DFT results

Compound  Space group  System  Method  Remark  Result
Ir₃Pd  Pmmn, no. 59  -  MS-PBEl  -  electronic density of states near the Fermi level (within about 0.2 eV) 1.475 states/eV per atom
MnAgIn₂Te₄  I-42m, no. 121  biaxially strained by -1.5% in the (001) plane  r²SCAN  -  electronic density of states near the Fermi level (within about 0.2 eV) 0.344 states/eV per atom; spin polarization ratio near the Fermi energy -72.71 %; maximum site-projected spin moment 4.101 Bohr magnetons
BaMg₂Au₂  I4/mmm, no. 139  +0.75% [001] uniaxial strain  v2-sregTM  -  electronic density of states near the Fermi level (within about 0.2 eV) 0.463 states/eV per atom
Pd₇Ge  Fm-3m, no. 225  biaxially strained by +1.2% in the (001) plane  optB88-vdW  -  electronic density of states near the Fermi level (within about 0.2 eV) 1.305 states/eV per atom
Zr₃NiGe₂Si₂  Pmm2, no. 25  under 10 GPa  r²SCAN  -  electronic density of states near the Fermi level (within about 0.2 eV) 0.341 states/eV per atom
Y₂MnCo₃  R-3m, no. 166  -  LDA  -  electronic density of states near the Fermi level (within about 0.2 eV) 1.019 states/eV per atom; spin polarization ratio near the Fermi energy 6.43 %; maximum site-projected spin moment 1.814 Bohr magnetons
UPt4Ag  F-43m  -  r²SCAN  doubtful: the cells may be in different spin or electronic states, so their differences needn't come from the stated change  electronic density of states near the Fermi level (within about 0.2 eV) 1.150 states/eV per atom
Ru  R-3m  -  BEEF-vdW  -  electronic density of states near the Fermi level (within about 0.2 eV) 0.952 states/eV per atom; mean Fermi velocity ⟨v_F⟩ 5.124 10⁵ m/s
NiRu₇  P-6m2, no. 187  biaxially strained by -0.5% in the (10-10) plane  PBEsol  -  electronic density of states near the Fermi level (within about 0.2 eV) 1.094 states/eV per atom; strain energy 1.456 meV/atom; mean in-plane stress (negative in compression) -3.295 GPa
BaAuSn₃  I4mm, no. 107  -  LDA  -  electronic density of states near the Fermi level (within about 0.2 eV) 0.303 states/eV per atom
CoPt₃  Pm-3m, no. 221  +0.75% [110] uniaxial strain  BEEF-vdW  doubtful  electronic density of states near the Fermi level (within about 0.2 eV) 1.392 states/eV per atom; mean Fermi velocity ⟨v_F⟩ 3.064 10⁵ m/s; spin polarization ratio near the Fermi energy -40.26 %; strain energy 0.580 meV/atom
BaCa₂Zn₂CdIn  R3m, no. 160  -  optB88-vdW  -  electronic density of states near the Fermi level (within about 0.2 eV) 0.762 states/eV per atom